First-principles data

CrTaS2Se2 [P3m1], +0.75% biaxial strain parallel to (0001) by rev-vdW-DF2 → (0001) out-of-plane strain -0.352 %
Pb5Ge11 [P3m1], +2% biaxial strain parallel to (0001) by r2SCAN → (0001) out-of-plane strain -0.852 %
TaNb4C5 [R-3m], +4.5% biaxial strain in the (0001) plane by PBE → (0001) out-of-plane strain -3.137 %
Ni2Ti2N3F3 [R3], +1% biaxial strain parallel to (0001) by PBE → (0001) out-of-plane strain -0.851 %
LaNdO3 [P3m1], -1% biaxial strain parallel to (0001) by PBE → (0001) out-of-plane strain 1.128 %
CdZnSSe [P3m1], +0.5% biaxial strain parallel to (0001) by PBE → (0001) out-of-plane strain -0.350 %
ordered Ga0.5Al0.5N [P3m1], +1.5% biaxial strain parallel to (0001) by PBE → (0001) out-of-plane strain -0.737 %
titanium disulphide [P-3m1], +3% biaxial strain parallel to (0001) by PBE+D3(BJ) → (0001) out-of-plane strain -1.143 %
TiSiC2 [P3m1], +2% biaxial strain parallel to (0001) by PBE → (0001) out-of-plane strain -2.407 %
TiMoS3Se [P3m1], -0.75% biaxial strain in the (0001) plane by rev-vdW-DF2 → (0001) out-of-plane strain 0.322 %
1H-CaAlSi, +1.5% biaxial strain parallel to (0001) by PBE → (0001) out-of-plane strain -0.684 %
MoSeTe [P-3m1], +2% biaxial strain in the (0001) plane by PBE+D3(BJ) → (0001) out-of-plane strain -0.849 %